Simulation summary

Crystal; System; Method; Remark; O 1s BE shift vs. mean O BE of the defect-free film [eV]
amorphous InGaZnO4 of low density (5.53 g/cm³); "O atom (neighbours Ga at 1.81 Å (which has 5 O), Zn at 1.92 Å (4 O), Zn at 1.93 Å (4 O); 3.36 Å from the defect) at an O vacancy (charge 0; the missing O was bonded to 2 In and 1 Ga; nearest metals Ga at 1.2 Å, In at 1.8 Å, In at 2.6 Å, Ga at 3.3 Å and Zn at 3.6 Å)"; r²SCAN ΔSCF; "not checked against measurements; a learned potential made the glass"; -1.12